{"compound": "ordered GaP₀.₅As₀.₅", "space_group": "Cm", "system": "-3% biaxial (100) strain at constant perpendicular cell length", "method": "GLLB-SC", "theoretical direct gap Eg,dir [eV]": 2.101, "experimental value": "GaP0.5As0.5 (alloy, F-43m): smallest direct gap = 2.04 eV (polycrystal, 1e+17 carriers per cm³, 300 K, electroreflectance)"}
{"compound": "WTe2", "system": "sheet, -1.5% biaxial strain in its plane", "method": "HSE06@PBE", "remark": "doubtful: the step to a band edge, which was taken from another method's bands, may not hold here", "theoretical E_gap [eV]": 1.67}
{"compound": "CaAgGe", "space_group": "P-62m", "method": "DFT-PBEsol", "ΔEf [eV atom⁻¹]": -0.46}
{"compound": "Pt₃Cu", "space_group": "Pmmm", "system": "uniaxially strained by +2.4% along [001]", "method": "MEAM (force field)", "strain energy [meV per atom]": 3.175, "longitudinal stress in uniaxial tension (+) or compression (−) [GPa]": 2.859}
{"compound": "defect chalcopyrite ZnIn₂Se₄", "method": "PET-MAD-S 1.6+D3(BJ) (machine-learned potential)", "ΔEf [eV atom⁻¹]": -0.75}
{"compound": "NbVO₄", "space_group": "Cmmm", "method": "DFT-PBE", "ΔEf [eV atom⁻¹]": -2.51}
{"compound": "ordered SnS₁.₅Se₀.₅", "space_group": "P3m1", "method": "PBE+D3(BJ)", "V/N [Å³ per atom]": 23.2}
{"compound": "Ga2S2Te", "space_group": "I41md", "method": "DFT-PBEsol", "a-axis lattice constant [Å]": 7.078, "unit-cell edge length c [Å]": 10.16, "mass per unit volume [g/cm³]": 4.323, "mean nearest-neighbour distance [Å]": 2.361, "shortest bond length from S to its first coordination sphere [Å]": 2.311, "maximum distance from S to its first-shell neighbors [Å]": 2.357}
{"compound": "Bi2Te2Se", "space_group": "R-3m", "method": "GFN1-xTB (tight binding)", "V/N [Å³ per atom]": 28.4}
{"compound": "Si₃GeSn₂", "space_group": "Imm2", "method": "DFT-HSE06", "theoretical direct gap Eg,dir [eV]": 0.811}
{"compound": "CaFe₂OS₂", "space_group": "Pmmn", "method": "DFT-PBEsol", "N(E) within ~0.4 eV of EF [states/eV per atom]": 0.663, "DOS spin polarization near EF [%]": 2.06, "maximum atom-resolved spin moment [Bohr magnetons]": 2.616}
{"compound": "CuAu-ordered Al₀.₅Ga₀.₅As", "method": "PBEsol+D3", "V/N [Å³ per atom]": 22.6}
{"compound": "HgCd₂Te₃", "space_group": "P3m1", "method": "DFT-PBEsol", "remark": "doubtful: the gap is so narrow that the bands may be crossed or inverted", "theoretical direct gap Eg,dir [eV]": 0.087}
{"compound": "Ag2PtGa", "space_group": "F-43m", "method": "DFT (LDA)", "V/N [Å³ per atom]": 15.4}
{"compound": "Zr2NbV2Re", "space_group": "C2/m", "system": "-3% biaxial strain in the (010) plane", "method": "DFT-PBEsol", "V/N [Å³ per atom]": 16.7}
{"compound": "PdPtGaAl", "space_group": "P4mm", "method": "DFT-PBEsol", "V/N [Å³ per atom]": 14.4}
{"compound": "Ag2Ni3SbO8", "space_group": "R-3m", "method": "DFT-PBEsol", "N(E) within ~0.4 eV of EF [states/eV per atom]": 0.452, "DOS spin polarization near EF [%]": 68.53, "maximum atom-resolved spin moment [Bohr magnetons]": 0.770}
{"compound": "GaAlPSb", "space_group": "R3m", "method": "GW (G0W0@PBE)", "theoretical E_gap [eV]": 0.95}
{"compound": "PbZnSSe", "space_group": "R3m", "method": "DFT-PBEsol", "remark": "without LO-TO splitting", "highest phonon wavenumber at q = 0 (without LO–TO splitting) [1/cm]": 296}
{"compound": "AsF5", "space_group": "I4/m", "method": "HSE06@PBE", "theoretical direct gap Eg,dir [eV]": 6.127}
{"compound": "InAlCdO₄", "space_group": "R3m", "method": "DFT-PBE", "wavenumber of the lowest-lying optical phonon at the Brillouin zone centre (negative if imaginary) [1/cm]": 69.20}
{"compound": "TaNbN2", "space_group": "P-6", "method": "PET-OMat-S (machine-learned potential)", "remark": "without LO-TO splitting", "highest phonon wavenumber at q = 0 (without LO–TO splitting) [1/cm]": 670}
{"compound": "MoReS4", "system": "sheet", "method": "DFT-PBE", "E_vac − EF [eV]": 4.44}
{"compound": "Mg₂CdZn₃O₆", "space_group": "P3m1", "system": "+2.4% biaxial (11-20) strain at constant perpendicular cell length", "method": "DFT-PBEsol", "remark": "doubtful", "strain energy [meV per atom]": 13.42}
{"compound": "Sc₂B₃N₅", "space_group": "C2", "method": "DFT (LDA)", "V/N [Å³ per atom]": 8.4}
{"compound": "BiFeO₃", "space_group": "R3c", "system": "(0001) in-plane biaxial strain of -1%", "method": "DFT (LDA)", "remark": "not the ground state", "net magnetization [μB/atom]": 0.61, "experimental value": "BiFeO3 (perovskite): saturation moment per atom = 0.01 μB (in a saturating field, 5 K, weak ferromagnetism of canted antiferromagnet, epitaxial film, SQUID magnetometry)"}
{"compound": "C15 TaCo2", "space_group": "Fd-3m", "method": "DFT-PBEsol", "remark": "doubtful: it includes the strain energy of another functional's geometry", "ΔEf [eV atom⁻¹]": -0.24}
{"compound": "BaSrHf₂O₆", "space_group": "Fm-3m", "method": "DFT-PBE", "theoretical direct gap Eg,dir [eV]": 3.830}
{"compound": "Li2BiSbO4", "space_group": "Pmma", "method": "DFT-HSE06", "theoretical E_gap [eV]": 1.02}
{"compound": "TiMoN₂", "space_group": "P-6", "method": "DFT (LDA)", "remark": "doubtful: it includes the strain energy of another functional's geometry", "ΔEf [eV atom⁻¹]": -1.33}
{"compound": "Co₂NiSi₆", "space_group": "Cmmm", "method": "DFT-PBE", "N(E) within ~0.4 eV of EF [states/eV per atom]": 0.257}
{"compound": "β-MoSi₂", "system": "uniaxially strained by +0.8% along [1-100]", "method": "PBE+D2", "remark": "doubtful: the gap is so narrow that the bands may be crossed or inverted", "theoretical E_gap [eV]": 0.03}